LDA predicts that tetragonal AlGaSrSe₄ (P4/nbm, No. 125) (remark: doubtful: it includes the strain energy of another functional's geometry) has a formation energy of -1.14 eV/atom.

r2SCAN gives tetragonal Zn₄Pt₂Sr (P4₂/mnm, No. 136) a density of states within about 0.4 eV of the Fermi level of 0.276 states/eV per atom.

HSE06 gives an orthorhombic MoW₅Ta(100) slab (Fmm2, No. 42) (7.9 Å thick film) a density of states within about 0.2 eV of the Fermi level of 0.613 states/eV per atom.

vdW-DF3-opt1 predicts that Cd substituting for Zn in La4Pt3Zn (Pmm2) (1 in 4) has a density of states within about 0.4 eV of the Fermi level of 0.810 states/eV per atom.

r²SCAN+SOC predicts that Mg2Pd4Sn3 (C2/m) has a density of states within about 0.2 eV of the Fermi level of 0.339 states/eV per atom.

LDA predicts that a neutral In_As center (next to 2 Al and 2 In) in tetragonal ordered In₀.₇₅Al₀.₂₅As (P4̄m2, No. 115) (32-atom host supercell) has a net spin moment of the cell of 0.003 μB and a largest spin moment on one atom of 0.000 μB.

HSE06 predicts that a neutral O vacancy (site 2 of 3) in KH3Cu2P2O8F2 (C2/m) (36-atom cell, from the pure elements) has a formation energy of 4.16 eV.

r²SCAN+SOC predicts that an orthorhombic Y₂Ge₃(001) slab (Immm, No. 71) (8.3 Å thick film) has a work function of 2.26 eV.

r2SCAN predicts that a rhombohedral Ni₄Co₂Fe(112̄0) slab (R3m, No. 160) (3.7 Å thick film) has a work function of 4.18 eV.

PET-OMat-S (machine-learned potential) predicts that a neutral Hg_Cu center in tetragonal HgCu₂O₄ (I4₁/amd, No. 141) (vs. pure elements, 28 atoms/cell) has a formation energy of 1.78 eV.

PET-OMAD-S (machine-learned potential) predicts that Hf4ZrTiS2Se10 (P1) (remark: doubtful: it includes the strain energy of another functional's geometry) has a formation energy of -1.33 eV/atom.

HSE06 predicts that tetragonal In₄Pd₅Zr (P4/mmm, No. 123) (remark: doubtful: it includes the strain energy of another functional's geometry) has a formation energy of -0.73 eV/atom.